DFT results

Within r2SCANh, NaCuSe (space group P4/nmm, #129) is found to have a theoretical E_g^dir of 1.22 eV, a mass per unit volume of 4.90 g/cm^3 and an E_compound − E_competing phases of 12 meV/atom.
When K2TiO3 (Cmcm) is measured, the density is 3.1 g/cm³ (orthorhombic, 298 K). Within hybrid DFT (HSE06), K2TiO3 (space group Cmcm, #63) is found to have a theoretical E_g^dir of 5.28 eV, a mass per unit volume of 3.02 g/cm^3 and an E_compound − E_competing phases of -33 meV/atom.
Ba4OF6 (space group P42/nmc, #137) was studied in hybrid DFT (HSE06), where its theoretical E_g^dir equals 5.07 eV.
Within hybrid DFT (HSE06), Cd2SnGeP4 (space group I-4, #82) is found to have a theoretical E_g^dir of 1.41 eV and a theoretical E_g (with SOC) of 1.40 eV.
Sr2ZnMoO6 (space group P21/c, #14) was studied in hybrid DFT (HSE06), where its theoretical E_g^dir equals 3.85 eV.
Ca3Fe3SbSi2O14 (space group P321, #150) was studied in hybrid DFT (HSE06), where its theoretical E_g^dir equals 4.33 eV, its mass per unit volume equals 3.93 g/cm^3 and its E_compound − E_competing phases equals 21 meV/atom.
When Na2MoO4 (Fd-3m) is measured, the optical gap is 4.57 eV (absorption edge from [F(R)hv]^2 plot, UV-Vis diffuse reflectance). Na2MoO4 (space group Fd-3m, #227) was studied in DFT (r2SCAN), where its theoretical E_g^dir equals 4.87 eV.
Within hybrid DFT (HSE06), LaC2IO6 (space group C2/c) is found to have a theoretical E_g^dir of 3.87 eV.
MgSbO2Cl (space group P21/m, #11) was studied in hybrid DFT (HSE06), where its theoretical E_g^dir equals 4.74 eV.
Within hybrid DFT (HSE06), SrAgP (space group P63/mmc, #194) is found to have a theoretical E_g^dir of 0.90 eV and a theoretical E_g (with SOC) of 0.89 eV.
ScSbO4 (space group P2/c, #13) was studied in hybrid DFT (HSE06), where its theoretical E_g^dir equals 4.80 eV and its theoretical E_g (with SOC) equals 4.76 eV.
Measurements on YVO4 (I41/amd) find an optical gap of 4.0 eV (approximate absorption edge). scheelite-type YVO4 was studied in hybrid DFT (HSE06), where its theoretical E_g^dir equals 4.40 eV.
Within hybrid DFT (HSE06), TlBiO3 (space group R3c, #161) is found to have a theoretical E_g^dir of 2.78 eV.
CdZr(AsO4)2 (space group I-4m2, #119) was studied in hybrid DFT (HSE06), where its theoretical E_g^dir equals 5.54 eV.
AgIn3P2Te2 (space group P-4m2, #115) was studied in r2SCAN+rVV10, where its theoretical E_g^dir equals 0.33 eV.
Within DFT (r2SCAN), InSiO3 (space group P1, #1) (without spin polarization) is found to have a theoretical E_g^dir of 3.48 eV.